Simulation summary

r2SCAN+rVV10 gives Tl3P11 in Cm, monoclinic an effective mass of electrons of 0.60 mₑ.

r2SCAN+rVV10 shifted to the HSE06 gap gives RbTaCl6 in C2/c, monoclinic a long-wavelength refractive index of 1.94, an optical dielectric constant of 3.78, a real part of the complex refractive index at 589 nm of 2.02, a birefringence Δn at long wavelengths of 0.013, a Δn(589 nm) of 0.019 and an Abbe number of 16.